Calculated properties

LDA run on Na₂AlBO₄ [I4̄] finished: ΔHf = -2.7 eV/atom
PET-OMAD-S (machine-learned potential) run on Ag₇Cu [C2/m] finished: ΔHf = 0.0 eV/atom
PBEsol run on GeSc₂S₄ [C2/m] finished: ΔHf = -1.4 eV/atom
LDA run on Ir₅Al [P4/mmm] finished: ΔHf = 0.1 eV/atom
PET-OMAD-S (machine-learned potential) run on V₂SiGe [Pmmm] finished: ΔHf = -0.3 eV/atom
optB88-vdW run on TiNbAlC [P-3m1] (remark: doubtful: it includes the strain energy of another functional's geometry) finished: ΔHf = -0.7 eV/atom
SevenNet-l3i5 (machine-learned potential) run on Ba₂FeZnN [P4/mmm] (remark: not the ground state) finished: ΔHf = -0.2 eV/atom
r²SCAN run on Pt₂Cu₃Au₃ [Pm], Pm site ordering, fraction of unlike pairs = 33% finished: ΔHf = 0.0 eV/atom
HSE06 run on In₆O₃N₂ [C2/m] finished: ΔHf = -0.3 eV/atom
MS-B86bl run on WV2C [Cmcm] (remark: doubtful: it includes the strain energy of another functional's geometry) finished: ΔHf = -0.3 eV/atom
PET-OMat-S (machine-learned potential) run on Ta8Re [I4/mmm] finished: ΔHf = -0.1 eV/atom
SCAN run on NaSnCl₃ [Pm] finished: ΔHf = -1.5 eV/atom
mBEEF run on Ti4InCN2 [P-6m2] finished: ΔHf = -1.2 eV/atom
SevenNet-0 (machine-learned potential) run on VNiAs [Pnma] finished: ΔHf = -0.4 eV/atom
r2SCAN+D3(BJ) run on PtV₂S₆ [C2/m] finished: ΔHf = -0.8 eV/atom
r²SCAN run on Ti₈Rh [I4/mmm] finished: ΔHf = -0.1 eV/atom